DFT results

crystal  symmetry  method  remark  electrons' least distance to the next band, among the states near their edge [eV]  electrons' distance to the next band at their edge [eV]
RaSiO3  Pm-3m  r2SCAN  or more  5.00  5.00